Calculations on the (11-20) facet of trigonal GaAl3N2P2 in No. 156 (3.5 Å thick layer) with HSE06 yield a VBM depth below vacuum of 6.41 eV.
Calculations on the (010) facet of orthorhombic K2AuAgO4 in No. 38 (10.7 Å thick layer) with r2SCAN yield a VBM depth below vacuum of 4.12 eV.
Calculations on the (110) facet of monoclinic Sr2P2O7 (strontium pyrophosphate) in No. 12 (11.4 Å thick layer) with r2SCAN+D3(BJ)-ATM yield a VBM depth below vacuum of 5.96 eV.
Calculations on a sheet of HfTiPt2Se8 in C2 (1 layer) with rVV10 (remark: doubtful: the result may have an error that comes from the set-up or the analysis) yield a VBM depth below vacuum of 5.52 eV.
With r2SCAN, we obtain for the (11-20) facet of rhombohedral GeHfO3 in No. 160 (5.8 Å thick layer) a VBM depth below vacuum of 6.42 eV.
With HSE06, we obtain for the (11-20) facet of rhombohedral Ga2Al3PAs4 in No. 160 (8.0 Å thick layer) a VBM depth below vacuum of 5.75 eV.
Calculations on the (100) surface of Ba2MgP2 in Cmc21 (6.6 Å film) with r2SCAN yield a VBM depth below vacuum of 3.14 eV.
With r2SCAN, we obtain for the (010) facet of double perovskite MgLa2PtO6 (8.5 Å thick layer) a VBM depth below vacuum of 5.34 eV.
With HSE06, we obtain for the (110) surface of Pb2SeO4F2 in C2/c (8.7 Å film) a VBM depth below vacuum of 6.88 eV.
With HISS, we obtain for the (001) surface of Ba2SnTe3 in C2/c (18.1 Å film) a VBM depth below vacuum of 4.34 eV.
Calculations on the (11-20) surface of Al4PAsSb2 in P3m1 (8.3 Å film) with PBEsol yield a VBM depth below vacuum of 5.14 eV.
With HSE06, we obtain for the (010) facet of monoclinic AgTl3Te2 in No. 14 (11.1 Å thick layer) (remark: doubtful: differences from other cells or methods may come from unequal k-meshes, smearings or other settings) a VBM depth below vacuum of 4.88 eV.